Calculated properties

When Au on Si's site in 4H-SiC (space group P63mc) (4H polytype, charge 0, spin 3/2, on the hexagonal site of Si, about C3v symmetry, nucleus: C with 4 Si at 1.88 to 1.89 Å, 4.77 Å from the atom with the most spin, mean of 3 alike) is calculated with PBEsol on HSE06 geometries, the ¹³C isotropic hyperfine parameter a_iso is 4.53 MHz, the b(¹³C) (where A∥ = a + 2b) is 1.33 MHz and the spin-up minus spin-down electron count in the atom's Voronoi cell is 0.038 electrons.